GaMoO4F in P4/nmm, external pressure of 4 GPa by evGW@r2SCAN => theoretical band gap Eg 6.41 eV
YGe3 in Cmcm by r2SCAN+D3(BJ)-ATM => theoretical band gap Eg 0.00 eV
HfRh in Pmma by r2SCAN+SOC => theoretical band gap Eg 0.00 eV; vs measured: HfRh (phase not stated): band gap 0 eV (a metal, no gap)
Ag2AsOF5 in Imm2 by HSE06 => theoretical band gap Eg 3.31 eV